Relaxed structures from a DFT study of interstitial O near the interface of amorphous Al2O3 on amorphous InGaZn4O7

They can include metastable forms and reference structures, such as a clean host or a free molecule. Learned potentials proposed many of the starting structures, and made any amorphous part.

A periodic cell (Al52Ga11In11O156Zn44, charge +2), relaxed in r2SCAN:
274
Lattice="11 0 0 0 11 0 0 0 25.5228" pbc="T T T"
Al 3.635 1.38 0.039
Zn 3.582 4.422 0.06
Zn 0.561 1.357 0.188
O 5.543 3.945 0.17
O 8.557 7.756 0.162
Al 10.683 4.601 0.371
Zn 2.245 6.987 0.39
Zn 5.094 8.653 0.386
Ga 6.652 0.511 0.517
Zn 10.51 7.922 0.458
O 7.002 9.739 0.585
In 7.549 5.819 0.661
O 3.215 8.862 0.796
Zn 8.626 2.324 1.411
O 6.013 7.206 1.428
O 2.994 5.617 1.451
O 3.967 1.902 1.698
O 10.431 1.577 1.819
O 6.886 1.377 2.122
O 7.773 3.994 2.068
O 0.886 7.611 2.102
In 7.75 8.448 2.114
O 10.856 4.484 2.162
In 5.722 3.208 2.265
Zn 4.472 6.523 2.385
Zn 1.365 5.707 2.597
O 8.71 6.61 2.574
Zn 2.385 8.89 2.63
Zn 10.701 10.895 2.724
O 9.555 9.357 2.931
Ga 3.067 0.965 3.026
O 1.679 10.688 3.004
Zn 0.344 2.776 3.169
O 4.894 4.883 3.323
Zn 10.494 7.679 3.527
In 8.97 4.821 3.635
O 3.804 7.902 3.635
O 6.965 9.582 3.649
Zn 6.32 0.613 3.831
O 2.169 2.416 3.824
O 4.405 10.978 3.802
O 5.481 2.505 4.377
Zn 5.278 8.952 4.423
O 1.971 5.453 4.459
In 3.458 3.841 4.644
Ga 8.675 10.014 4.58
O 10.309 0.166 4.747
O 10.221 3.361 4.722
Zn 5.764 5.761 4.83
O 0.969 8.396 4.854
O 9.987 6.313 5.044
Zn 1.097 10.354 5.024
Zn 2.637 7.279 5.097
O 7.684 0.429 5.334
O 7.589 5.017 5.275
O 6.39 7.394 5.556
Zn 4.3 0.524 5.673
In 0.403 4.822 5.759
O 8.965 8.653 5.793
Zn 9.447 1.565 5.856
Ga 8.171 6.876 5.885
In 6.467 3.244 6.141
O 4.668 4.659 6.089
O 2.436 0.195 6.161
O 5.029 9.74 6.196
In 10.804 7.974 6.592
O 1.853 3.554 6.672
Zn 1.515 1.642 6.916
O 3.299 7.653 6.868
Zn 6.65 10.756 6.854
O 5.416 1.438 7.026
O 8.221 2.446 7.102
Zn 5.361 8.112 7.208
O 0.613 6.16 7.437
Zn 2.867 9.559 7.352
O 10.735 1.422 7.555
O 8.754 6.892 7.722
O 0.886 9.32 7.672
Zn 4.681 5.072 7.978
O 6.265 3.996 8.201
Zn 2.352 6.796 8.29
Zn 9.745 2.842 8.442
O 6.755 9.592 8.388
Zn 4.226 1.134 8.526
Ga 2 3.785 8.528
O 5.635 6.715 8.502
Zn 0.12 10.805 8.595
Zn 6.978 2.25 8.671
Zn 7.33 5.619 8.697
O 2.59 2.079 8.936
Zn 10.308 5.758 8.924
O 3.845 10.258 8.915
In 8.309 8.461 9.142
O 8.842 4.488 9.176
O 3.146 5.052 9.167
O 0.4 3.95 9.392
O 9.532 10.086 9.606
O 5.701 1.359 9.88
O 8.596 2.034 10.026
O 2.49 7.521 10.026
Zn 5.702 10.208 10.009
O 10.495 7.073 10.339
Zn 5.549 7.205 10.348
O 1.143 10.9 10.282
O 7.567 7.019 10.447
Ga 8.557 0.32 10.667
In 2.848 9.537 10.655
Ga 8.42 3.745 10.846
In 2.155 1.628 10.969
Zn 3.451 5.131 11.23
Ga 1.118 7.159 11.175
O 4.818 8.823 11.166
Ga 5.458 2.431 11.328
O 6.667 3.836 11.346
Zn 0.354 4.274 11.325
Zn 10.752 9.806 11.292
O 7.201 10.321 11.28
O 3.784 3.193 11.651
O 3.477 0.263 11.819
O 9.556 4.832 11.797
Zn 9.019 6.888 11.798
O 4.952 6.147 11.965
O 9.68 0.269 12.139
O 1.291 8.771 12.056
O 0.708 2.546 12.161
O 1.601 5.602 12.157
O 9.479 8.632 12.619
Zn 6.444 5.221 12.737
Zn 5.097 7.964 12.855
O 5.707 1.524 13.019
Ga 10.2 1.764 12.992
Zn 7.91 9.709 12.988
O 8.61 2.715 13.182
Al 4.181 0.534 13.377
O 7.974 6.108 13.627
Zn 9.218 4.625 13.743
Zn 0.113 8.724 13.665
Zn 4.258 3.311 13.804
Ga 7.116 2.171 14.133
Al 1.321 5.451 14.067
O 3.583 7.748 14.146
O 6.555 8.474 14.05
O 3.337 1.651 14.348
Zn 1.602 2.467 14.274
O 6.169 3.92 14.288
O 2.632 4.221 14.303
O 0.326 6.936 14.264
O 10.946 4.21 14.399
O 4.303 10.053 14.378
O 0.056 1.325 14.508
O 3.298 6.425 14.462
O 7.258 10.868 14.559
O 1.32 9.804 14.819
Al 7.572 7.269 14.937
Al 2.911 9.138 15.107
Al 5.892 9.872 15.213
Al 0.313 0.039 15.619
O 3.912 5.963 15.751
O 7.858 1.951 15.862
O 8.985 7.847 15.852
O 9.675 10.419 15.945
Al 6.039 4.657 15.97
Al 10.96 6.852 15.99
Al 8.135 0.246 16.053
O 1.329 5.577 16.064
O 6.501 6.404 16.054
Al 0.027 4.142 16.228
Al 2.87 4.331 16.176
O 1.559 3.076 16.305
O 4.624 3.478 16.272
O 5.392 0.272 16.545
O 9.927 5.587 16.588
O 3.021 8.393 16.675
O 6.352 8.959 16.653
O 7.467 4.248 16.942
Al 9.636 8.999 17.006
Al 4.874 1.89 17.13
O 0.259 8.266 17.057
O 0.83 0.478 17.163
O 9.987 3.139 17.249
Al 8.069 2.657 17.52
Al 3.383 6.601 17.483
Al 1.598 1.922 17.618
Al 8.59 5.388 17.658
Al 6.336 7.485 17.716
O 7.74 10.972 17.764
O 3.313 1.538 17.934
O 3.043 4.83 17.89
Al 1.765 8.706 17.961
Al 6.064 10.295 17.988
O 6.232 2.429 18.206
O 4.961 6.527 18.327
O 7.701 6.647 18.498
O 2.305 7.222 18.677
O 9.476 9.471 18.698
O 2.255 10.086 18.89
O 8.897 1.921 18.984
O 1.153 2.967 18.966
O 5.839 8.823 19.009
Al 10.256 3.151 19.114
O 9.121 4.608 19.191
O 5.135 0.203 19.348
Al 8.962 0.174 19.254
Al 3.374 0.39 19.3
Al 2.519 4.236 19.485
Al 5.759 3.142 19.732
Al 5.159 5.981 20.035
O 3.956 3.155 20.077
O 6.432 4.758 20.053
O 1.108 5.311 20.084
O 0.712 8.471 20.11
Al 9.982 8.558 20.092
Al 8.113 5.682 20.209
O 10.687 0.29 20.288
Al 1.988 6.98 20.386
O 9.243 7.072 20.454
Al 1.194 10.198 20.466
O 3.542 5.623 20.607
Al 5 8.691 20.571
O 7.777 10.858 20.569
O 2.461 0.485 20.822
Al 6.132 0.397 20.92
O 10.537 3.056 20.949
O 3.275 8.371 20.991
O 5.838 7.198 21.145
O 5.911 2.128 21.162
Al 0.58 4.374 21.452
Al 10.748 1.464 21.695
O 9.544 9.231 21.676
O 5.288 10.018 21.661
Al 4.241 2.677 21.848
O 2.211 3.783 22.053
O 8.38 5.59 22.052
O 1.817 6.664 22.162
Al 9.023 7.335 22.209
Al 8.417 10.517 22.25
O 0.966 10.095 22.381
O 9.237 1.163 22.543
Al 3.289 5.369 22.524
Al 2.36 0.361 22.618
O 3.975 1.188 22.785
O 4.717 4.133 22.802
Al 2.965 8.111 22.772
O 6.832 0.36 22.971
O 1.069 1.652 22.963
O 10.794 4.828 22.985
O 7.617 7.996 22.982
O 4.209 6.867 23.142
Al 5.969 7.259 23.073
O 10.436 7.518 23.286
O 7.552 3.415 23.395
Al 8.963 4.605 23.36
Al 10.619 9.34 23.402
Al 5.067 10.588 23.4
O 3.262 9.877 23.506
Al 7.892 1.697 23.556
Al 0.815 6.379 23.687
Al 1.657 3.301 23.799
O 8.962 9.976 23.919
Al 6.042 4.259 23.99
O 2.285 5.124 24.101
O 5.748 8.896 24.098
O 6.537 5.923 24.192
O 1.938 7.892 24.247
Al 7.697 8.907 24.562
O 3.049 2.775 24.758
Al 2.125 9.596 25.036
O 5.059 0.437 25.09
O 0.416 3.194 25.132
O 9.075 4.744 25.142
O 0.299 9.566 25.115
O 8.011 1.497 25.276
O 0.339 6.169 25.449
O 2.188 0.353 25.504

A periodic cell (Al52Ga11In11O156Zn44), relaxed in r2SCAN:
274
Lattice="11 0 0 0 11 0 0 0 25.5228" pbc="T T T"
Al 3.624 1.347 0.044
Zn 3.569 4.39 0.052
Zn 0.552 1.323 0.186
O 5.522 3.889 0.174
O 8.558 7.74 0.17
Al 10.673 4.574 0.355
Zn 2.241 6.963 0.386
Zn 10.51 7.898 0.448
Zn 5.086 8.629 0.388
Ga 6.647 0.487 0.518
O 7.003 9.717 0.586
In 7.554 5.8 0.671
O 3.207 8.836 0.799
Zn 8.629 2.282 1.429
O 2.99 5.592 1.442
O 6.008 7.187 1.43
O 3.971 1.851 1.703
O 10.433 1.534 1.825
O 6.888 1.342 2.128
O 7.77 3.957 2.064
O 10.85 4.457 2.146
O 0.882 7.587 2.089
In 7.752 8.433 2.118
In 5.713 3.169 2.27
Zn 4.463 6.501 2.381
Zn 1.356 5.682 2.583
O 8.683 6.574 2.556
Zn 2.376 8.873 2.644
Zn 10.739 10.865 2.773
O 9.557 9.335 2.936
Ga 3.07 0.927 3.05
O 1.69 10.658 3.035
Zn 0.344 2.748 3.158
O 4.88 4.85 3.302
Zn 10.498 7.662 3.524
In 8.965 4.794 3.627
O 3.817 7.888 3.627
O 6.972 9.567 3.654
O 2.172 2.408 3.784
O 4.419 10.956 3.824
Zn 6.328 0.597 3.855
O 5.5 2.484 4.38
O 1.971 5.45 4.437
Zn 5.287 8.931 4.445
Ga 8.672 9.996 4.59
O 10.219 3.338 4.703
In 3.435 3.817 4.655
O 10.308 0.138 4.763
Zn 5.771 5.734 4.789
O 0.958 8.362 4.829
O 9.979 6.282 5.016
Zn 2.634 7.277 5.083
Zn 1.055 10.312 5.191
O 7.587 4.992 5.259
O 7.701 0.421 5.351
O 6.373 7.358 5.559
Zn 4.338 0.506 5.704
In 0.402 4.8 5.734
O 8.947 8.614 5.781
Zn 9.458 1.552 5.883
Ga 8.149 6.838 5.896
O 4.684 4.65 6.048
O 2.483 0.216 6.171
In 6.474 3.223 6.159
O 5.121 9.748 6.205
O 1.896 3.536 6.576
In 10.787 7.942 6.574
O 3.299 7.718 6.833
Zn 6.698 10.779 6.921
O 5.443 1.443 7.042
Zn 1.537 1.62 6.985
O 8.226 2.456 7.123
Zn 5.399 8.148 7.247
O 0.613 6.161 7.392
O 0.797 9.498 7.438
Zn 2.845 9.583 7.414
O 10.726 1.438 7.535
O 8.752 6.854 7.714
Zn 4.728 5.14 7.896
O 6.269 4.029 8.188
Zn 2.377 6.786 8.225
Ga 2.017 3.809 8.435
O 6.828 9.58 8.432
Zn 9.702 2.845 8.479
O 5.609 6.755 8.544
Zn 4.27 1.175 8.569
Zn 0.08 10.838 8.622
Zn 7.013 2.34 8.766
Zn 7.304 5.62 8.848
Zn 10.216 5.724 8.85
O 2.602 2.116 8.882
O 3.894 10.287 8.915
O 3.165 5.095 9.021
O 0.338 3.94 9.15
In 8.437 8.476 9.174
O 8.783 4.465 9.346
O 9.556 10.157 9.698
O 2.286 7.804 9.798
O 5.741 1.359 9.92
O 8.582 2.037 10.068
O 10.344 7.185 10.149
Zn 5.73 10.193 10.053
O 1.199 0.01 10.238
O 7.533 7.07 10.425
Zn 5.56 7.301 10.401
In 2.866 9.623 10.684
Ga 8.556 0.361 10.805
In 2.198 1.714 10.989
Zn 3.721 5.025 11.048
Ga 0.971 7.353 10.967
Ga 8.403 3.679 11.096
Zn 0.225 4.212 11.097
O 1.791 5.402 11.232
O 4.763 8.827 11.253
O 7.189 10.332 11.347
Ga 5.47 2.399 11.4
O 6.591 3.89 11.354
Zn 10.832 10.079 11.415
O 3.784 3.147 11.51
Zn 8.959 6.946 11.748
O 3.531 0.317 11.804
O 9.598 4.94 11.817
O 4.984 6.138 11.952
O 1.19 8.864 12.016
O 0.679 2.637 12.1
O 9.726 0.405 12.223
O 1.218 6.069 12.453
O 9.418 8.624 12.659
Zn 6.524 5.309 12.785
O 8.456 2.669 12.897
Zn 4.741 7.844 12.994
Zn 7.776 9.589 13.033
O 5.665 1.607 13.149
Ga 10.167 1.977 13.119
Al 4.12 0.571 13.42
O 8.048 6.234 13.635
Zn 0.039 8.622 13.694
Zn 9.805 5.377 13.755
O 3.047 7.582 13.946
Zn 4.286 3.328 14.008
Ga 7.113 2.439 14.129
Zn 1.524 2.794 14.124
O 6.346 8.327 14.108
O 3.15 1.745 14.192
Al 2.022 6.16 14.209
O 6.169 4.085 14.332
O 2.713 4.5 14.257
O 0.186 1.305 14.433
O 10.586 3.8 14.406
O 0.223 6.79 14.413
O 4.236 10.041 14.35
O 7.231 10.635 14.616
O 1.254 9.689 14.823
Al 7.581 7.323 14.985
Al 2.871 8.995 14.973
Al 5.796 9.777 15.253
Al 0.372 0.042 15.559
O 7.796 1.904 15.775
O 8.992 7.867 15.92
Al 8.132 0.197 15.988
O 4.345 5.694 16.037
O 9.726 10.455 15.97
O 4.574 3.241 16.141
Al 10.758 3.799 16.134
Al 5.898 4.79 16.057
O 1.859 6.05 16.107
Al 2.996 4.406 16.187
O 6.813 6.384 16.241
Al 0.207 6.74 16.196
O 1.497 3.279 16.286
O 5.331 0.189 16.557
O 3.179 8.483 16.617
O 10.117 5.438 16.659
O 6.314 8.91 16.711
O 7.394 4.167 16.978
Al 9.723 9.01 16.999
O 0.923 0.547 17.07
Al 4.835 1.799 17.117
O 0.329 8.25 17.131
O 9.848 2.873 17.255
Al 3.481 6.487 17.428
Al 7.958 2.55 17.535
Al 1.613 2.015 17.553
Al 8.527 5.394 17.555
O 7.731 0.015 17.732
Al 6.401 7.473 17.805
Al 1.935 8.698 17.865
O 3.285 1.557 17.958
O 3.089 4.711 17.974
Al 6.065 10.257 17.982
O 6.161 2.355 18.212
O 5.001 6.579 18.453
O 7.753 6.61 18.594
O 2.407 7.218 18.644
O 9.475 9.456 18.701
O 2.219 10.071 18.883
O 1.082 2.943 18.955
O 8.773 1.912 19.107
Al 10.184 3.085 19.121
O 9.146 4.581 19.109
O 5.983 8.839 19.097
O 5.087 0.153 19.339
Al 8.93 0.152 19.258
Al 3.327 0.382 19.287
Al 2.507 4.184 19.528
Al 5.735 3.096 19.737
O 3.936 3.085 20.135
O 6.437 4.692 20.07
O 1.121 5.308 20.081
Al 5.178 5.934 20.086
Al 10.002 8.515 20.083
Al 8.167 5.634 20.168
O 0.728 8.428 20.177
O 10.675 0.272 20.288
Al 2.01 6.974 20.352
O 9.339 6.998 20.478
Al 1.179 10.165 20.455
Al 5.036 8.644 20.581
O 7.755 10.81 20.577
O 3.56 5.569 20.651
O 2.447 0.445 20.831
Al 6.104 0.341 20.873
O 10.507 3.046 20.965
O 3.308 8.334 20.996
O 5.915 2.066 21.167
O 5.848 7.155 21.2
Al 0.548 4.381 21.437
Al 10.737 1.446 21.691
O 9.522 9.193 21.666
O 5.292 9.986 21.674
Al 4.272 2.617 21.87
O 8.36 5.554 22.036
O 2.162 3.773 22.054
O 1.825 6.644 22.158
Al 9.027 7.301 22.203
Al 8.404 10.486 22.248
O 0.95 10.076 22.392
O 9.23 1.131 22.545
Al 3.274 5.332 22.521
Al 2.346 0.324 22.619
O 3.965 1.145 22.808
O 4.704 4.078 22.83
Al 2.971 8.067 22.768
O 6.835 0.316 23.016
O 1.059 1.623 22.962
O 10.772 4.826 22.981
O 7.626 7.944 23.009
Al 5.969 7.216 23.09
O 4.205 6.821 23.175
O 10.431 7.497 23.297
O 7.544 3.378 23.402
Al 8.943 4.583 23.35
Al 10.613 9.313 23.397
Al 5.07 10.556 23.403
O 3.258 9.838 23.507
Al 7.891 1.661 23.564
Al 0.811 6.357 23.677
Al 1.639 3.269 23.787
O 8.962 9.947 23.917
Al 6.035 4.217 24.006
O 2.272 5.09 24.105
O 5.749 8.859 24.105
O 6.535 5.878 24.212
O 1.933 7.862 24.247
Al 7.697 8.882 24.564
O 3.018 2.739 24.772
Al 2.121 9.563 25.031
O 5.05 0.4 25.1
O 0.389 3.159 25.117
O 9.065 4.724 25.134
O 0.295 9.539 25.114
O 8.014 1.473 25.287
O 0.333 6.141 25.443
O 2.179 0.319 25.502

A periodic cell (Al52Ga11In11O156Zn44), relaxed in r2SCAN:
274
Lattice="11 0 0 0 11 0 0 0 25.5228" pbc="T T T"
Al 3.617 1.348 0.053
Zn 3.559 4.39 0.054
Zn 0.549 1.325 0.201
O 5.513 3.889 0.172
O 8.557 7.744 0.172
Al 10.677 4.576 0.36
Zn 2.242 6.965 0.387
Zn 5.085 8.633 0.39
Ga 6.647 0.497 0.508
Zn 10.512 7.902 0.455
O 7.003 9.727 0.58
In 7.558 5.812 0.669
O 3.204 8.838 0.798
Zn 8.617 2.306 1.419
O 2.988 5.597 1.448
O 6.01 7.196 1.435
O 3.954 1.873 1.706
O 10.424 1.564 1.832
O 6.873 1.372 2.108
O 7.765 3.986 2.066
O 0.876 7.604 2.097
In 7.752 8.449 2.118
O 10.85 4.474 2.152
In 5.702 3.201 2.268
Zn 4.456 6.524 2.388
Zn 1.353 5.704 2.594
O 8.699 6.604 2.572
Zn 2.369 8.897 2.641
Zn 10.737 10.896 2.777
O 9.554 9.37 2.926
O 1.681 10.681 3.033
Ga 3.053 0.957 3.056
Zn 0.338 2.773 3.17
O 4.877 4.884 3.319
Zn 10.492 7.696 3.539
In 8.961 4.818 3.637
O 3.802 7.911 3.632
O 6.961 9.597 3.637
Zn 6.304 0.628 3.829
O 2.166 2.439 3.804
O 4.406 10.981 3.816
O 5.49 2.522 4.364
Zn 5.284 8.951 4.433
O 1.967 5.476 4.451
Ga 8.665 10.04 4.568
O 10.217 3.369 4.716
In 3.439 3.848 4.662
O 10.301 0.178 4.77
Zn 5.754 5.754 4.824
O 0.939 8.379 4.856
O 9.979 6.304 5.036
Zn 2.622 7.309 5.098
Zn 1.024 10.328 5.206
O 7.698 0.484 5.293
O 7.582 5.024 5.271
O 6.367 7.394 5.542
Zn 4.303 0.514 5.697
O 8.946 8.649 5.743
In 0.398 4.838 5.755
Zn 9.471 1.606 5.881
Ga 8.144 6.886 5.881
O 4.663 4.667 6.087
O 2.443 0.264 6.155
In 6.474 3.237 6.151
O 5.113 9.772 6.191
In 10.756 7.947 6.607
O 1.862 3.607 6.651
O 3.288 7.763 6.849
Zn 6.698 10.837 6.84
O 5.423 1.476 7
Zn 1.563 1.677 7.031
O 8.23 2.47 7.12
Zn 5.384 8.174 7.239
O 0.628 6.179 7.444
Zn 2.812 9.634 7.4
O 0.768 9.515 7.453
O 10.741 1.502 7.575
O 8.798 6.922 7.699
Zn 4.725 5.132 7.962
O 6.295 4.045 8.177
Zn 2.385 6.863 8.268
O 6.867 9.662 8.347
Zn 4.248 1.262 8.525
Zn 9.752 2.873 8.525
Ga 2.02 3.903 8.504
O 5.702 6.745 8.474
Zn 0.054 10.861 8.629
Zn 7.406 5.613 8.723
Zn 7.052 2.369 8.764
O 2.588 2.182 8.868
O 3.809 10.403 8.865
Zn 10.32 5.734 8.972
O 3.168 5.183 9.126
In 8.388 8.517 9.16
O 8.86 4.469 9.312
O 0.462 4.029 9.439
O 9.55 10.149 9.72
O 5.715 1.446 9.883
O 2.413 7.79 9.906
Zn 5.835 10.393 9.89
O 8.605 2.049 10.061
O 1.168 0.025 10.241
O 10.494 7.155 10.268
Zn 5.676 7.017 10.396
O 7.643 7.021 10.387
O 5.02 8.787 10.64
In 2.875 9.7 10.669
Ga 8.6 0.394 10.852
In 2.129 1.776 10.945
Ga 8.448 3.682 11.083
Ga 1.123 7.314 11.095
Zn 3.459 5.129 11.233
O 6.623 3.899 11.32
O 7.184 10.414 11.341
Ga 5.408 2.472 11.378
Zn 0.427 4.429 11.394
Zn 10.83 10.041 11.42
O 3.725 3.229 11.494
O 3.495 0.434 11.749
Zn 9.037 6.952 11.748
O 9.612 4.94 11.838
O 4.986 6.103 11.967
O 4.531 9.071 12.017
O 1.718 5.792 12.063
O 1.192 8.861 12.076
O 9.809 0.451 12.213
O 0.733 2.695 12.185
O 9.353 8.647 12.676
Zn 6.53 5.231 12.789
O 8.452 2.649 12.876
Zn 7.67 9.564 13.005
O 5.648 1.607 13.097
Ga 10.192 2.018 13.165
Zn 4.745 7.57 13.24
Al 4.133 0.479 13.374
O 8.003 6.209 13.633
Zn 10.98 8.591 13.694
Zn 9.657 5.254 13.8
O 2.956 7.476 13.958
Ga 7.109 2.388 14.101
Zn 4.307 3.234 14.065
Al 1.944 6.033 14.058
Zn 1.604 2.639 14.161
O 2.716 4.405 14.235
O 0.173 6.66 14.216
O 6.343 8.276 14.18
O 3.227 1.624 14.277
O 6.175 4.042 14.345
O 0.216 1.232 14.429
O 10.507 3.702 14.405
O 4.188 9.989 14.409
O 7.174 10.619 14.606
O 1.208 9.596 14.866
Al 7.6 7.283 15.004
Al 2.833 8.906 14.969
Al 5.763 9.743 15.287
Al 0.35 10.982 15.57
O 7.795 1.871 15.754
O 9.09 7.778 15.866
Al 8.107 0.16 15.972
O 4.334 5.694 16.01
O 1.742 5.953 15.984
O 9.691 10.396 15.954
Al 10.746 3.752 16.126
Al 5.879 4.749 16.072
Al 0.112 6.707 16.052
O 4.572 3.239 16.166
Al 2.935 4.429 16.15
O 1.484 3.221 16.264
O 6.842 6.343 16.267
O 5.323 0.144 16.586
O 10.06 5.384 16.587
O 3.177 8.38 16.614
O 6.395 8.898 16.732
O 7.37 4.117 16.999
Al 9.735 8.956 16.99
O 0.876 0.505 17.087
Al 4.817 1.77 17.111
O 0.325 8.169 17.099
O 9.842 2.827 17.256
Al 3.517 6.489 17.427
Al 1.594 1.971 17.544
Al 7.945 2.493 17.536
Al 8.501 5.358 17.538
O 7.736 0.037 17.733
Al 6.421 7.457 17.828
O 3.267 1.516 17.948
O 3.057 4.725 17.934
Al 1.914 8.631 17.855
Al 6.084 10.248 18.007
O 6.144 2.309 18.215
O 5.026 6.542 18.45
O 7.776 6.596 18.597
O 2.424 7.18 18.651
O 9.461 9.424 18.683
O 1.081 2.93 18.933
O 2.217 10.022 18.855
O 8.764 1.902 19.129
Al 10.18 3.067 19.112
O 9.159 4.569 19.094
O 5.974 8.815 19.101
Al 8.935 0.14 19.257
Al 3.322 0.332 19.266
O 5.08 0.123 19.353
Al 2.493 4.171 19.485
Al 5.732 3.083 19.727
O 3.929 3.097 20.108
O 6.448 4.676 20.067
O 1.129 5.283 20.084
Al 5.187 5.917 20.098
Al 9.996 8.49 20.072
Al 8.185 5.61 20.164
O 0.723 8.401 20.156
O 10.668 0.247 20.272
Al 2.019 6.947 20.354
Al 1.175 10.134 20.435
O 9.349 6.974 20.483
Al 5.029 8.635 20.59
O 7.743 10.793 20.567
O 3.563 5.572 20.655
O 2.436 0.418 20.805
Al 6.096 0.338 20.887
O 10.521 3.026 20.955
O 3.3 8.331 20.998
O 5.894 2.063 21.163
O 5.845 7.147 21.205
Al 0.562 4.354 21.438
Al 10.736 1.424 21.679
O 9.515 9.177 21.653
O 5.289 9.974 21.683
Al 4.242 2.626 21.855
O 8.361 5.54 22.039
O 2.18 3.75 22.061
O 1.823 6.633 22.159
Al 9.024 7.288 22.203
Al 8.399 10.472 22.236
O 0.944 10.058 22.374
O 9.225 1.119 22.527
Al 3.278 5.329 22.524
Al 2.341 0.312 22.598
O 3.951 1.142 22.785
O 4.706 4.078 22.823
Al 2.965 8.064 22.77
O 6.829 0.315 23.006
O 1.055 1.607 22.953
O 10.78 4.806 22.98
O 7.624 7.935 23.011
Al 5.966 7.212 23.095
O 4.202 6.822 23.181
O 10.428 7.486 23.295
O 7.545 3.372 23.404
Al 8.949 4.572 23.353
Al 10.611 9.303 23.39
Al 5.06 10.557 23.403
O 3.249 9.84 23.507
Al 7.893 1.654 23.554
Al 0.811 6.35 23.677
Al 1.637 3.259 23.788
O 8.96 9.941 23.905
Al 6.034 4.212 24.004
O 2.27 5.085 24.105
O 5.747 8.859 24.107
O 6.532 5.874 24.217
O 1.929 7.861 24.246
Al 7.694 8.883 24.561
O 3.019 2.734 24.767
Al 2.115 9.566 25.031
O 5.044 0.408 25.096
O 0.391 3.157 25.122
O 9.068 4.723 25.137
O 0.29 9.539 25.105
O 8.024 1.469 25.278
O 0.334 6.143 25.446
O 2.173 0.318 25.519
